Crystal & Space group & Method & Calculated band gap with SOC [eV] \\
\hline
SrBi₄ZnO₁₂ & P2₁/m, no. 11 & HSE & 2.30 \\